Simulation summary

LDA predicts that ScInN2 (R-3m) has a static dielectric constant of 41.1.
PBE predicts that ZrPtSi (F-43m) (on the lattice of TiPtSi) has a static dielectric constant of 18.7.
PBE gives MgCdSe₂ (R3m) (+0.5% biaxial strain in the (10-10) plane) (remark: doubtful) a static dielectric constant of 9.2.
PBE gives lanthanum aluminate (I4/mcm) (+2% biaxial strain in the (001) plane) a static dielectric constant of 36.1. Experimentally, unstrained LaAlO3 (rhombohedral) has a static permittivity of 24 (microwave frequencies).
PBE predicts that 2H-aluminum phosphide (on the lattice of GaP) has a static dielectric constant of 10.4. As measured, unstrained AlP (zincblende, F-43m) has a static permittivity of 9.8.
PBEsol gives Al₃P₂As (Imm2) (-1% uniaxial strain along [001]) a static dielectric constant of 10.9.
PBEsol predicts that GaY2N3 (P3m1) (remark: doubtful) has a static dielectric constant of 14.8.
PBEsol gives barium hydride fluoride (F-43m) a static dielectric constant of 9.2.